Simulation summary

| Compound | Symmetry | Functional | Remark | Energy relative to the composition-weighted average of Bi₂Si₃S₉ and Sb₂Si₃S₉ in their P63/m forms [meV atom⁻¹] |
|---|---|---|---|---|
| trigonal Bi₃SbSi₆S₁₈ | #143 | PET-MAD-S 1.6 (machine-learned potential) | doubtful: the cell and its end members may not have kept one structure | 1.110 |
| hexagonal BiSbSi₃S₉ | #173 | r2SCAN meta-GGA | doubtful: the cell and its end members may not have kept one structure | 1.464 |